DFT-PBEsol run on FrLuS2 (P6_3/mmc, no. 194), cell parameters taken from FrLuSe2 finished: calculated E_g = 1.9 eV
HISS run on VMoPt4 (Pmmm), on the lattice of NbMoPt4 finished: calculated E_g = 0.0 eV
LC-ωPBE run on Ba4Ge3O10 (I4/mmm, no. 139) finished: calculated E_g = 7.6 eV
AM05 run on BaMgAu2Ga (I-4m2, no. 119) finished: calculated E_g = 0.0 eV